{"formula": "O6Sr3V2", "sg": "P-1", "xc": "HSE06", "calculated least direct gap [eV]": 2.50}
{"formula": "AgPuI4", "sg": "P2/m", "xc": "HSE06", "calculated least direct gap [eV]": 2.22}
{"formula": "AlBaGaSe4", "sg": "P4/nbm", "xc": "HSE06", "calculated least direct gap [eV]": 3.20, "calculated band gap with spin-orbit coupling [eV]": 2.71, "calculated least direct gap with spin-orbit coupling [eV]": 3.04}
{"formula": "C10H12CdN10O4S2", "sg": "P21/c", "xc": "r2SCAN+rVV10", "calculated least direct gap [eV]": 4.02}